[PBEsol on rescaled r2SCAN geometries] cobalt disilicide [Fm-3m, #225], decohesion at a (111) layer of iron atoms substituting for cobalt, fluorite lattice, Fe sheet at 2.05 per nm² = 1 per 4 2D primitive cells, neutral cell, interplanar spacing at the cut 1.53 Å, Si termination on both cleaved faces (remark: not checked against measurements; may be of another magnetic state): change in the rigid work of separation per Fe atom (from the pure crystal's) = -0.07 eV, peak traction (in rigid separation, estimated at r2SCAN's peak opening) = 29.0 GPa, relative change in the peak traction (from the pure crystal's, estimated at r2SCAN's peak opening) = -0.4 %